Q: What does r2SCAN give for CsAlSe2 [Ama2, no. 40]?
A: The computed band gap is 3.26 eV.

Task: estimate the HISS result for ordered LaW2PbSi0.5Ge0.5C [I4mm, no. 107].
Answer: volume 18.2 Å³ per atom

Task: estimate the HISS result for Sc3In2GaN6 [P3m1, no. 156].
Answer: electron effective mass 0.26 electron masses

Task: estimate the MACE-MPA-0 (machine-learned potential) result for CaScLi2Ga2 [P-3m1, no. 164].
Answer: formation energy -0.34 eV per atom